Within r2SCAN molecular dynamics, one impact of a neutral 25 eV Ar atom on Si(100)(2×1)-Cl, one Cl per dimer atom, with F substituted for Cl at 6.8 nm⁻² (incident along the normal, on a line that passes 1.31 Å from Si 2.5 Å below the top and 0.63 Å from Si 3.8 Å below the top, slab at 0 K, depths below the host's highest atom, negative above it) (remark: one trajectory, not a mean) is found to have a depth coordinate of the projectile at time 37.3 fs of -0.11 Å, a depth coordinate of the projectile at time 43.5 fs of 0.51 Å, a depth coordinate of the projectile at time 54.5 fs of 1.46 Å, a depth coordinate of the projectile at time 72.4 fs of 2.38 Å, a depth coordinate of the projectile at time 223.1 fs of 3.88 Å and a depth coordinate of the projectile at time 373.1 fs of 2.40 Å.

Within r2SCAN molecular dynamics, one impact of a neutral 50 eV Ar atom on chlorinated monoclinic HfO2(-111) bearing 2.3 terminal Cl/nm² and 6.9 μ-Cl/nm² (incident along the normal, aimed at a point 0.1 Å from the middle of the widest gap between the top atoms, on a line that passes 0.14 Å from O 0.6 Å below the top and 1.89 Å from Hf 0.1 Å below the top, slab at 0 K, depths below the host's highest atom, negative above it) (remark: the slab is thin for this impact; one trajectory, not a mean) is found to have a depth coordinate of the projectile at time 26.9 fs of -0.93 Å, a depth coordinate of the projectile at time 30.2 fs of -0.55 Å, a depth coordinate of the projectile at time 62.5 fs of 1.49 Å, a depth coordinate of the projectile at time 102.2 fs of 3.36 Å, a depth coordinate of the projectile at time 207.8 fs of 2.39 Å and a depth coordinate of the projectile at time 330.8 fs of 0.90 Å.